DFT results

crystal & space group & case & method & remark & result \\
\hline
hydroxylated ($\bar{1}$11) face of monoclinic-phase ZrO$_2$ bearing 4.5 bridging OH groups per square nanometer & - & N atom (in C9H24N3Zr; bonded to 2 C and Zr) of the adsorbed product of the step O-H* + Zr(NEtMe)4 → O-Zr(NEtMe)3* + HNEtMe, surface coverage 0.75 nm⁻² & r2SCAN ΔSCF on r2SCAN+rVV10 geometries & not checked against measurements; the product may have lower forms & N 1s binding energy shift relative to N bonded to 2 C and Zr in gas-phase TEMAZ -0.58 eV; initial-state part of the N 1s shift (relative to N bonded to 2 C and Zr in gaseous Zr(NEtMe)4) 0.26 eV; final-state (screening) part of the N 1s shift (relative to N bonded to 2 C and Zr in gaseous Zr(NEtMe)4) -0.84 eV \\
step in which adsorbed N$_2$H$_4$ and adsorbed O react to give adsorbed NH$_2$NH and adsorbed OH on Mo(111) & - & - & r2SCAN+rVV10//rev-vdW-DF2 & the same calculation in rev-vdW-DF2 missed its lab check & reaction barrier referenced to the separately adsorbed reactants 0.08 eV \\
reaction IrCl₃(OH)⁺(g) → IrCl₂(OH)⁺(g) + Cl(g) & - & - & ωB97M-V//ωB97X-D3(BJ) & not checked against measurements & energy change on dissociation at 0 K 2.08 eV \\
wurtzite CdSe & P6$_3$mc, #186 & W interstitial & HSE06 & a lower state may be missing; this method missed its lab check on levels & PL band width W(300 K) for hole capture by the +2 state 0.44 eV \\
amorphous SiO$_2$ with 4.1 OH/nm² & - & MoO2Cl2 adsorbed on a full inhibitor layer of trimethoxy(propyl)silane (bound by Si(nPr)(OMe)3 + H* → SiC5H13O2* + CH4O; 2.8 per nm²), less one molecule per cell,, 1.45 nm² of surface per supercell & transition-state theory on HSE06-D3(BJ)//r2SCAN+rVV10 & not checked against measurements; one patch of a glass that a learned potential made; the slab has a lower form; with estimated vibrations & Arrhenius activation energy for molecular desorption (400 °C) 0.88 eV; log10 of the first-order rate constant for molecular desorption in s⁻¹ at 250 °C 9.1; log10 of the first-order rate constant for molecular desorption in s⁻¹ at 400 °C 11.0; log10 of the first-order rate constant for molecular desorption in s⁻¹ at 550 °C 12.2 \\
anatase cell of 8 TiO$_2$ units with 1 Pb and 2 Ta occupying Ti positions & - & space group P2, lowest-energy configuration sampled, fully relaxed at zero pressure, a ≤ b in the parent anatase frame, single domain, strain held fixed, 0 K & PBEsol & the same calculation in r2SCAN+rVV10 missed its lab check; functionals disagree on how polar it is & mean static relative permittivity 37.4; static dielectric constant along a 42.8; static dielectric tensor component ε$_{bb}$ 42.8; static dielectric tensor component ε$_{cc}$ 26.5 \\
*SiBr$_2$I$_2$ → *SiBr$_2$I + *I on C54-TiSi$_2$(111) (Si-terminated) & - & - & harmonic transition-state theory on rev-vdW-DF2 & this method missed its lab check on barriers & log10 k$_{fwd}$ (s⁻¹) at 200 °C 12.0; log10 k$_{fwd}$ (s⁻¹) at 300 °C 12.2; log10 k$_{fwd}$ (s⁻¹) at 400 °C 12.3; log10(k$_{rev}$/s⁻¹) at 300 °C, per site at unit coverages 0.9; base-10 logarithm of the reactive sticking coefficient at 300 °C -0.2 \\
P42/nmc tetragonal ZrO$_2$, Ba on 9.38% of cation sites, compensating O vacancies on 4.69% of O sites & - & stress-free, Zr$_{29}$Ba$_3$O$_{61}$ SQS supercell, one configuration & HSE06 & not checked against measurements; the tetragonal cell is distorted, and is tetragonal only on average & minimum pseudocubic lattice parameter 5.147 Å; median of the three pseudocubic lattice parameters 5.175 Å; longest pseudocubic lattice constant 5.207 Å \\
amorphous TiO2 with 4.1 OH per nm² & - & reaction MoCl5 → MoCl4* + Cl* at a full inhibitor layer of bis(dimethylamino)dimethylsilane (bound by SiMe2(NMe2)2 + H* → SiC4H12N* + C2H7N; 2.0 per nm²), less one molecule per cell,, 1.46 nm² cell, gas at 10 Pa & transition-state theory on r2SCAN+rVV10 & not checked against measurements; a product has no bond to the surface, and might desorb; from a constrained structure, not a true saddle; one patch of a glass that a learned potential made; the product can fall back, so it assumes a further step that takes 1 s; with estimated vibrations & log10 of the net rate per site in s⁻¹ at 250 °C, ignoring competing reactions 0.7; log10 of the net rate per site in s⁻¹ at 400 °C, ignoring competing reactions -1.7; log10 of the net rate per site in s⁻¹ at 550 °C, ignoring competing reactions -3.9 \\
melt-quenched amorphous InGaZnO$_4$ (quench rate 270 K/ps) & - & O atom (bonded to 2 In and 1 Zn; 2.58 Å from the defect) at interstitial H (charge -1; as H on metal; nearest metals Zn at 1.6 Å, Zn at 1.8 Å, In at 2.7 Å, Zn at 3.2 Å and Zn at 3.6 Å) & r2SCAN & such values missed their lab check; a learned potential made the glass; the structure isn't a minimum in HSE06; usually not the lowest form at this charge & ¹⁷O quadrupole coupling C_Q (eQV_zz/h) 5.63 MHz; electric-field-gradient (EFG) asymmetry η 0.71 \\
RuO4 adsorbed on bare RuO2(110) & - & coverage 0.85 per nm², intact & r2SCAN+rVV10 & the slab's magnetism is unchecked; the slab's magnetism is probably much exaggerated & total Bader charge summed over the adsorbate atoms, net of nuclear charge -0.66 e; adsorbate-induced work function change 0.58 eV; adsorbate magnetic moment, Hirshfeld spin analysis, magnitude 0.79 μB \\
the third transition state in the aqueous cleavage of the Si-O bond of Si(OH)3-OB(OH)3⁻ (a cluster model of borosilicate glass) by HF with H3O⁺ & - & 3 further explicit waters, etchant at 1 mol/L, its parts already together, associative path; at this point: H transfer & B3LYP-D4/C-PCM & - & Si–O distance to the leaving group 1.700 Å; imag. freq. (abs. value) 378 1/cm \\